amorphous InGaZnO4 quenched at 270 K/ps, O atom (bonded to 2 In, 1 Ga and 1 Zn; to 2 In and 1 Ga without the defect; 2.97 Å from the defect) at interstitial H (charge -1; as H on metal; nearest metals Ga at 1.5 Å, Zn at 2.5 Å, In at 2.6 Å, Zn at 2.9 Å and In at 3.3 Å) / LAK on r2SCAN geometries (remark: such values missed their lab check; a learned potential made the glass; usually not the lowest form at this charge) / ¹⁷O NMR quadrupolar coupling parameter C_Q 2.58 MHz